compound	system	functional	remark	result
reaction Si3H8* → SiH3SiHSiH3* + H* on Si-terminated CoSi2(111) precovered with 2.7 Me-amd per nm²	1.49 nm² cell, Me-amd: N,N'-dimethylacetamidinate	harmonic transition-state theory on optB88-vdW//rev-vdW-DF2	the same calculation in rev-vdW-DF2 missed its lab check on clean surfaces' barriers; the layer rearranges into a lower form than its reference; the layer has a lower arrangement that the search missed; the surface itself rearranges; the layer rearranges into a higher form than its reference, and a lower one may exist	common logarithm of the rate constant of the back reaction in s⁻¹ per site, at 300 °C and unit coverages 8.1
the reaction NH3* + Br* → NH2* + HBr* on Mo(321) precovered with 6.3 Br per nm²	1.11 nm² cell	harmonic transition-state theory on optB88-vdW//rev-vdW-DF2	the same calculation in rev-vdW-DF2 missed its lab check on clean surfaces' barriers	common logarithm of the rate constant of the back reaction in s⁻¹ per site, at 300 °C and unit coverages 7.7
the reaction Si2H6* → 2 SiH3* on Si-terminated tetragonal WSi2(112) precovered with 14.5 Si per nm²	1.24 nm² cell	harmonic transition-state theory on optB88-vdW//rev-vdW-DF2	the same calculation in rev-vdW-DF2 missed its lab check on clean surfaces' barriers; the surface itself rearranges; the layer rearranges into a lower form than its reference; the search may have missed a lower arrangement of the layer	common logarithm of the rate constant of the back reaction in s⁻¹ per site, at 300 °C and unit coverages -16.9
reaction cyclo[C(CH3)(NCH3)N(CH3)SiH2]* → SiH2C(CH3)(NCH3)2* on Ni/Si-terminated NiSi(010) (axes b < a < c)	-	harmonic transition-state theory on RPBE//rev-vdW-DF2	the barrier may be far too high, as the path may not begin at the reactant's lowest pose; only an estimate, as no saddle converged	log10 of the reverse rate constant in s⁻¹ at 300 °C 6.2